Simulation summary

We ran rev-vdW-DF2 on the bond-breaking step MoO2Br2* → MoOBr2* + O* on aluminum-precovered molybdenum (110), 14.3 Al nm⁻² (1.12 nm² cell) (remark: this method missed its lab check on clean surfaces' barriers; an adsorbed state may be short-lived; it may split as it lands; the barrier may be far too high, as the top wasn't joined to the reactant; no saddle, as the path falls straight to the products) and found that its energy of the highest point on the proposed path relative to the adsorbed reactant is 0.35 eV.
We ran rev-vdW-DF2 on the reaction HCO* → CH* + O* on Si-terminated ZrSi2(021) (axes c < a < b) (remark: this method missed its lab check; no saddle was found on the path) and found that its energy of the highest point on the proposed path relative to the adsorbed reactant is 0.55 eV.
We ran RPBE//rev-vdW-DF2 on the bond-breaking step IrH(PF3)4* → Ir(PF3)4* + hydrogen adatom on iridium (111) with a preadsorbed PF3 density of 1.9 nm⁻² (1.61 nm² cell) (remark: an adsorbed state may be short-lived; only a state on top of the layer, and a chemisorbed one may have been missed; no saddle, as the path falls straight to the products; further bonds break past the saddle; the reactant is unbound in this method, so this means little) and found that its energy of the highest point on the proposed path relative to the adsorbed reactant is 1.39 eV.
When the reaction Ti(CH3)2Cp2* → Ti(CH3)Cp2* + CH3* on Si-terminated C54-TiSi2(111) precovered with 5.5 I per nm² (1.82 nm² cell) is calculated with r2SCAN+rVV10//rev-vdW-DF2 (remark: the same calculation in rev-vdW-DF2 missed its lab check on clean surfaces' barriers; the surface itself rearranges; no saddle, and the path may rise further), the energy of the highest point on the proposed path relative to the adsorbed reactant is 0.05 eV.